DFT results

When an O atom (bonded to 4 Zn; 3.81 Å from the defect) at an O vacancy holding two H (charge 0; as two H on metals; the missing O was bonded to 1 In and 3 Zn; nearest metals In at 2.0 Å, Zn at 2.1 Å, Zn at 2.1 Å, Zn at 2.3 Å and In at 3.3 Å) in amorphous ternary oxide containing indium and zinc in a mole ratio of 1 to 3 is calculated with r²SCAN (remark: such values missed their lab check; a learned potential made the glass), the quadrupole coupling C_Q of ¹⁷O is 1.60 MHz and the field-gradient asymmetry η is 0.29.

When an O atom (bonded to 2 Ga and 1 Zn at 1.83 to 1.92 Å) in amorphous ternary oxide containing gallium and zinc in a mole ratio of 2 to 1 (quenched sample no. 4, free of defects) is calculated with HSE06 on r2SCAN geometries (remark: such values missed their lab check; a learned potential made the glass), the quadrupole coupling C_Q of ¹⁷O is 3.22 MHz.

We ran r²SCAN on an O atom (bonded to 4 In at 2.15 to 2.47 Å) in amorphous In-Ga-Zn oxide (In:Ga:Zn = 4:1:1) (defect-free, quenched sample 6) (remark: such values missed their lab check; a learned potential made the glass) and found that its quadrupole coupling C_Q of ¹⁷O is -2.11 MHz and its field-gradient asymmetry η is 0.23.

When an O atom (bonded to 1 In and 2 Ga at 1.82 to 2.21 Å) (the 3rd highest in coupling of 3 such) in amorphous ternary oxide containing indium and gallium in a mole ratio of 1 to 5 (quenched sample no. 6, free of defects) is calculated with r²SCAN (remark: such values missed their lab check; a learned potential made the glass), the quadrupole coupling C_Q of ¹⁷O is 4.28 MHz and the field-gradient asymmetry η is 0.85.

When an O atom (bonded to 3 In; 2.40 Å from the defect) at interstitial H (charge -1; as a hydroxyl; nearest metals In at 2.5 Å, Ga at 2.7 Å, In at 2.8 Å, In at 2.8 Å and In at 3.1 Å) in amorphous ternary oxide containing indium and gallium in a mole ratio of 3 to 1 is calculated with r²SCAN (remark: such values missed their lab check; a learned potential made the glass; metals trap two of the electrons, and in HSE06 such forms are almost never as stable as charge +1), the quadrupole coupling C_Q of ¹⁷O is 3.70 MHz and the field-gradient asymmetry η is 0.20.

When an O atom (bonded to 4 Zn; 3.34 Å from the defect) at interstitial H (charge -1; as a hydroxyl; nearest metals Zn at 2.4 Å, Zn at 2.4 Å, Zn at 2.4 Å, Zn at 2.7 Å and Ga at 2.9 Å) in amorphous Ga-Zn oxide (Ga:Zn = 1:2) is calculated with LAK on r2SCAN geometries (remark: such values missed their lab check; a learned potential made the glass; it may ionize in a larger cell; metals trap two of the electrons, and in HSE06 such forms are almost never as stable as charge +1; includes a lasting rearrangement of the glass), the quadrupole coupling C_Q of ¹⁷O is -1.14 MHz.

When an O atom (bonded to 4 Zn; to 1 In and 3 Zn without the defect; 2.93 Å from the defect) at an O vacancy with one H 4.0 Å away (charge -1; as H on metal; the missing O was bonded to 4 Zn; the metals nearest to the vacant site are In at 1.9 Å, Zn at 2.0 Å, Zn at 2.0 Å, Zn at 2.0 Å and In at 3.2 Å) in amorphous ternary oxide containing indium and zinc in a mole ratio of 1 to 5 is calculated with r²SCAN (remark: such values missed their lab check; a learned potential made the glass; it may ionize in a larger cell; metals trap two of the electrons, and in HSE06 such forms are almost never as stable as charge +1), the quadrupole coupling C_Q of ¹⁷O is -1.68 MHz and the field-gradient asymmetry η is 0.54.

We ran HSE06 on r2SCAN geometries on an O atom (bonded to 2 In and 2 Ga; 3.65 Å from the defect) at an O vacancy with one H 2.8 Å away (charge -1; as H on metal; the missing O was bonded to 2 In and 2 Ga; the metals nearest to the vacant site are In at 1.8 Å, Ga at 1.9 Å, In at 2.2 Å, Ga at 2.5 Å and Ga at 3.6 Å) in amorphous ternary oxide containing indium and gallium in a mole ratio of 2 to 1 (remark: such values missed their lab check; a learned potential made the glass; metals trap two of the electrons, and in HSE06 such forms are almost never as stable as charge +1; includes a lasting rearrangement of the glass) and found that its quadrupole coupling C_Q of ¹⁷O is 3.83 MHz.

When an O atom (bonded to 1 In and 3 Zn; 2.86 Å from the defect) at an O vacancy (charge +2; the missing O was bonded to 1 In, 1 Ga and 2 Zn; nearest metals Zn at 2.1 Å, Zn at 2.3 Å, In at 2.4 Å, Ga at 2.4 Å and Zn at 3.3 Å) in amorphous InGaZnO_x (In/Ga/Zn molar ratio 2/1/3) is calculated with HSE06 on r2SCAN geometries (remark: such values missed their lab check; a learned potential made the glass), the quadrupole coupling C_Q of ¹⁷O is 2.21 MHz.

We ran r²SCAN on an O atom (bonded to 3 Ga and 1 Zn; 3.95 Å from the defect) at an O vacancy (charge 0; the missing O was bonded to 3 Ga; nearest metals Ga at 1.5 Å, Ga at 1.6 Å, Ga at 2.3 Å, Ga at 3.4 Å and Ga at 3.4 Å) in amorphous Ga-Zn oxide (Ga:Zn = 5:1) (remark: such values missed their lab check; a learned potential made the glass) and found that its quadrupole coupling C_Q of ¹⁷O is 3.53 MHz and its field-gradient asymmetry η is 0.45.

When an O atom (bonded to 2 Ga and 2 Zn; to 2 Ga and 1 Zn without the defect; 2.37 Å from the defect) at an O vacancy (charge +2; the missing O was bonded to 2 Ga and 1 Zn; nearest metals Zn at 1.6 Å, Ga at 2.2 Å, Ga at 2.6 Å, Zn at 3.2 Å and Ga at 3.3 Å) in amorphous Ga-Zn oxide (Ga:Zn = 1:1) is calculated with HSE06 on r2SCAN geometries (remark: such values missed their lab check; a learned potential made the glass; includes a lasting rearrangement of the glass), the quadrupole coupling C_Q of ¹⁷O is 3.57 MHz.

We ran r²SCAN on an O atom (bonded to 1 In and 3 Zn; 3.11 Å from the defect) at interstitial H (charge -1; as H on metal; nearest metals Zn at 1.6 Å, Zn at 1.7 Å, In at 3.1 Å, In at 3.4 Å and Zn at 3.4 Å) in amorphous InGaZnO_x (In/Ga/Zn molar ratio 5/1/6) (remark: such values missed their lab check; a learned potential made the glass; usually not the lowest form at this charge; includes a lasting rearrangement of the glass) and found that its quadrupole coupling C_Q of ¹⁷O is -1.01 MHz and its field-gradient asymmetry η is 0.73.

We ran LAK on r2SCAN geometries on an O atom (bonded to 1 In, 1 Ga and 2 Zn; 3.37 Å from the defect) at interstitial H (charge +1; as a hydroxyl; nearest metals Ga at 2.4 Å, Zn at 2.6 Å, Zn at 2.6 Å, Ga at 2.8 Å and Zn at 3.1 Å) in amorphous InGaZnO_x (In/Ga/Zn molar ratio 1/3/6) (remark: such values missed their lab check; a learned potential made the glass) and found that its quadrupole coupling C_Q of ¹⁷O is 1.65 MHz.

We ran LAK on r2SCAN geometries on an O atom (bonded to 1 In and 2 Ga; 2.63 Å from the defect) (the higher in coupling of 2 such) at an O vacancy holding two H (charge 0; as two H on metals; the missing O was bonded to 3 Ga; nearest metals Ga at 1.9 Å, Ga at 2.3 Å, Ga at 2.4 Å, Ga at 2.9 Å and Ga at 3.0 Å) in amorphous ternary oxide containing indium and gallium in a mole ratio of 1 to 2 (remark: such values missed their lab check; a learned potential made the glass) and found that its quadrupole coupling C_Q of ¹⁷O is 3.87 MHz.

We ran r²SCAN on an O atom (neighbours Zn at 1.98 Å (which has 4 O), In at 2.11 Å (5 O), In at 2.22 Å (6 O), In at 2.26 Å (4 O); 2.67 Å from the defect) at an O vacancy holding one H (charge +1; as H on metal; the missing O was bonded to 4 In; nearest metals In at 2.0 Å, In at 2.4 Å, In at 2.4 Å, In at 2.9 Å and In at 3.4 Å) in amorphous ternary oxide containing indium and zinc in a mole ratio of 5 to 1 (remark: such values missed their lab check; a learned potential made the glass) and found that its quadrupole coupling C_Q of ¹⁷O is -2.54 MHz and its field-gradient asymmetry η is 0.36.

When an O atom (bonded to 1 In, 1 Ga and 1 Zn; 3.84 Å from the defect) at interstitial H (charge +1; as a hydroxyl; nearest metals Ga at 2.4 Å, Ga at 2.5 Å, In at 2.6 Å, Ga at 2.7 Å and In at 3.0 Å) in amorphous In-Ga-Zn oxide (In:Ga:Zn = 1:2:1) is calculated with r²SCAN (remark: such values missed their lab check; a learned potential made the glass), the quadrupole coupling C_Q of ¹⁷O is 2.98 MHz and the field-gradient asymmetry η is 0.54.

We ran HSE06 on r2SCAN geometries on an O atom (bonded to 1 In, 1 Ga and 1 Zn; 2.86 Å from the defect) at an O vacancy holding one H (charge -1; as H on metal; the missing O was bonded to 2 In, 1 Ga and 1 Zn; nearest metals In at 2.1 Å, Zn at 2.1 Å, Ga at 2.3 Å, In at 2.9 Å and Ga at 3.4 Å) in amorphous InGaZnO_x (In/Ga/Zn molar ratio 2/3/1) (remark: such values missed their lab check; a learned potential made the glass; it may ionize in a larger cell; metals trap two of the electrons, and in HSE06 such forms are almost never as stable as charge +1) and found that its quadrupole coupling C_Q of ¹⁷O is 4.32 MHz.

We ran HSE06 on r2SCAN geometries on an O atom (bonded to 3 Ga; 3.60 Å from the defect) at an O vacancy holding one H (charge +1; as H on metal; the missing O was bonded to 3 Ga; nearest metals Ga at 1.9 Å, Ga at 2.1 Å, Ga at 2.1 Å, Ga at 3.0 Å and Ga at 3.2 Å) in Ga2O3 in the amorphous phase (remark: such values missed their lab check; a learned potential made the glass) and found that its quadrupole coupling C_Q of ¹⁷O is 4.66 MHz.

We ran r²SCAN on an O atom (bonded to 4 Zn at 1.94 to 2.07 Å) in amorphous In-Zn oxide (In:Zn = 1:2) (defect-free, quenched sample 5) (remark: such values missed their lab check; a learned potential made the glass) and found that its quadrupole coupling C_Q of ¹⁷O is -3.18 MHz and its field-gradient asymmetry η is 0.85.

We ran r²SCAN on an O atom (bonded to 2 In and 2 Ga; 2.57 Å from the defect) at an O vacancy with one H 2.1 Å away (charge -1; as H on metal; the missing O was bonded to 2 Ga and 1 Zn; the metals nearest to the vacant site are Ga at 1.6 Å, Zn at 1.9 Å, Ga at 1.9 Å, Ga at 2.7 Å and Zn at 3.4 Å) in amorphous InGaZnO_x (In/Ga/Zn molar ratio 2/1/1) (remark: such values missed their lab check; a learned potential made the glass; it may ionize in a larger cell; metals trap two of the electrons, and in HSE06 such forms are almost never as stable as charge +1) and found that its quadrupole coupling C_Q of ¹⁷O is -2.31 MHz and its field-gradient asymmetry η is 0.46.

When an O atom (bonded to 1 In and 2 Ga; 3.98 Å from the defect) at interstitial H (charge -1; as H on metal; nearest metals Zn at 1.7 Å, In at 1.8 Å, Ga at 2.8 Å, Ga at 2.9 Å and Ga at 3.4 Å) in amorphous InGaZnO_x (In/Ga/Zn molar ratio 1/4/1) is calculated with HSE06 on r2SCAN geometries (remark: such values missed their lab check; a learned potential made the glass; usually not the lowest form at this charge), the quadrupole coupling C_Q of ¹⁷O is 6.08 MHz.

We ran HSE06 on r2SCAN geometries on an O atom (bonded to 1 Ga and 2 Zn at 1.80 to 1.93 Å) in amorphous InGaZnO_x (In/Ga/Zn molar ratio 1/1/2) (quenched sample no. 7, free of defects) (remark: such values missed their lab check; a learned potential made the glass) and found that its quadrupole coupling C_Q of ¹⁷O is -4.63 MHz.

We ran r²SCAN on an O atom (bonded to 2 In, 1 Ga and 1 Zn at 1.89 to 2.22 Å) in amorphous In-Ga-Zn oxide (In:Ga:Zn = 5:1:3) (defect-free, quenched sample 6) (remark: such values missed their lab check; a learned potential made the glass) and found that its quadrupole coupling C_Q of ¹⁷O is 3.66 MHz and its field-gradient asymmetry η is 0.34.

When an O atom (bonded to 3 Ga; 3.88 Å from the defect) at an O vacancy holding two H (charge 0; as two H on metals; the missing O was bonded to 1 In, 1 Ga and 1 Zn; nearest metals Ga at 1.8 Å, Zn at 1.9 Å, In at 2.2 Å, Ga at 3.2 Å and Ga at 3.5 Å) in amorphous InGaZnO_x (In/Ga/Zn molar ratio 3/2/1) is calculated with HSE06 on r2SCAN geometries (remark: such values missed their lab check; a learned potential made the glass), the quadrupole coupling C_Q of ¹⁷O is 6.27 MHz.

When an O atom (bonded to 2 Ga and 1 Zn; to 3 Ga and 1 Zn without the defect; 2.66 Å from the defect) at an O vacancy holding one H (charge -1; as H on metal; the missing O was bonded to 1 In, 2 Ga and 1 Zn; nearest metals Zn at 1.9 Å, Ga at 1.9 Å, In at 2.5 Å, Ga at 2.9 Å and Ga at 3.1 Å) in InGaZnO4 in the amorphous phase is calculated with r²SCAN (remark: such values missed their lab check; a learned potential made the glass; it may ionize in a larger cell; metals trap two of the electrons, and in HSE06 such forms are almost never as stable as charge +1; includes a lasting rearrangement of the glass), the quadrupole coupling C_Q of ¹⁷O is 4.19 MHz and the field-gradient asymmetry η is 0.45.

When an O atom (bonded to 3 In at 2.11 to 2.13 Å) in In2O3 in the amorphous phase (quenched sample no. 6, free of defects) is calculated with r²SCAN (remark: such values missed their lab check; a learned potential made the glass), the quadrupole coupling C_Q of ¹⁷O is 4.51 MHz and the field-gradient asymmetry η is 0.49.